{"formula": "Sb3Se6Y7", "sg": "P-31m", "xc": "r2SCAN+rVV10", "bulk modulus [GPa]": 50}